{"formula": "diamond cubic silicon", "sg": "Fd-3m", "case": "chromium interstitial paired with a substitutional carbon dopant, charge 0, spin 2, about Cs symmetry, nucleus: Si with 4 Si at 2.31 to 2.39 Å and 1 Cr at 2.57 Å, 2.57 Å from the atom with the most spin", "xc": "hybrid DFT (HSE06)", "remark": "the isotropic part lacks core polarization", "isotropic ²⁹Si hyperfine coupling a [MHz]": 6.88, "axial ²⁹Si hyperfine coupling b (A∥ = a + 2b) [MHz]": 0.28}